Computed values

Formula & System & Theory & Remark & Arrhenius E_des for intact molecular desorption at 250 °C [eV] & log10 of the molecular desorption rate constant in s⁻¹ at 150 °C & log10 of the molecular desorption rate constant in s⁻¹ at 250 °C & log10 of the molecular desorption rate constant in s⁻¹ at 350 °C & log10 of the molecular desorption rate constant in s⁻¹ at 450 °C \\
\hline
methylated a-SiO2 representing SiOCH, with surface densities of 2.8 nm⁻² for Si-CH3 and 1.4 nm⁻² for OH & MoOCl4 adsorbed, 1.45 nm² surface unit cell & transition-state theory on HSE06-D3(BJ)//r2SCAN+rVV10 & not checked against measurements; one patch of a glass that a learned potential made; the slab may have a lower form & 0.79 & 8.1 & 9.9 & 11.1 & 11.9 \\